Calculations on the reaction Hf(OiPr)4 → Hf(OiPr)3* + OiPr* (Hf(OiPr)4 = tetraisopropoxohafnium) on a-HfO2 (6.7 OH/nm²) (cell footprint 2.39 nm²) with HSE06-D3(BJ)//r2SCAN+rVV10 (remark: not checked against measurements; one patch of a glass that a learned potential made; other bonds change too) yield a reaction energy to the adsorbed products, relative to the separated reactants of -2.95 eV.
Calculations on the reaction [C6H13S]* + MoO2Cl2 → Cl* + [C6H13S]MoO2Cl* at a full inhibitor layer of hexanethiol (bound by HexSH → C6H13S* + ½ H2; 5.9 per nm²) on bare Mo(110) (1.54 nm² cell) with r2SCAN+rVV10 (remark: other bonds change too) yield a Bader partial charge on the reacting S atom in the transition-state structure of -0.61 e and a Bader partial charge on the reacting Cl atom in the transition-state structure of -0.64 e.
With ωB97M-V//r2SCAN+rVV10, we obtain for HfCl4 adsorbed on H–Si(110) (every top-layer Si singly H-terminated) (cell footprint 1.25 nm²) (remark: not checked against measurements) an E_ads of the molecule (negative = bound) of -0.46 eV.
With r2SCAN+rVV10, we obtain for the reaction RuO4 → RuO3* + O* at a full inhibitor layer of 1-octanethiol (bound by OctSH → C8H17S* + ½ H2; 5.7 per nm²) on pristine Ru(0001) (cell footprint 1.57 nm²) (remark: not checked against measurements; other bonds change too; the inhibitors move aside, over an unknown barrier) a reaction energy to the adsorbed products, relative to the separated reactants of -3.28 eV.